{"compound": "a Si dangling bond (backed by two Si and one O) near the interface of SiO2 on Si(001) (model 3)", "system": "0.7 Å into the Si from interface 2, total charge 0, reaction: Si• + HF → Si-F + H", "method": "HSE06", "remark": "one path at one site in one model; not checked against measurements", "E(separated products) − E(separated reactants) [eV]": 0.31}